formula & space group & case & method & remark & result \\
\hline
K2NaSb & P63mc & - & LDA & - & hole mass (harmonic mean over directions) 0.941 m_e \\
Mg3Cd & P63/mmc & (0001) surface, 7.6 Å film & PBEsol & - & theoretical band gap 0.00 eV \\
SnSi5 & P3m1 & - & LDA & doubtful: it includes the strain energy of another functional's geometry & formation energy 0.10 eV per atom \\
OsAl2 & I4/mmm & neutral O in an interstitial position, 27-atom supercell at -1.6% (001) epitaxial strain & PBE & - & largest shift of a host atom 0.410 Å \\
ordered KTa0.5Nb0.5O3 & P4/mmm & neutral H in an interstitial position, supercell of 40 atoms & PBEsol & doubtful & net spin moment of the cell 0.333 μB; largest spin moment on one atom 0.161 μB \\
RuRh & R-3m & (11-20) face, 6.7 Å thick layer & MACE-MPA-0 (machine-learned potential) & - & surface energy 2.65 J/m² \\
InGaAlAs3 & Imm2 & - & PBEsol & - & bulk modulus 65 GPa \\
SnPb3O4 & I4mm & isolated sheet, 1L & PBE0@PBE & - & theoretical smallest direct gap 3.967 eV \\
ordered CdS0.2Se0.8 & R3m & (11-20) face, 6.5 Å thick layer & PBE & - & surface energy 0.30 J/m² \\
ordered ZnS0.5Se0.5 & R3m & neutral Se-on-S antisite defect (site 2 of 2), supercell of 32 atoms & optB88-vdW & - & theoretical widest gap near the Fermi level 1.230 eV; theoretical gap between filled and empty levels 1.230 eV \\
hexagonal La2O3 & P-3m1 & (0001) surface, 18.5 Å film & LDA & - & ionization potential 5.92 eV \\
LiCuClBr & P3m1 & (11-20) face, 9.7 Å thick layer & HSE06 & - & electron affinity 2.53 eV \\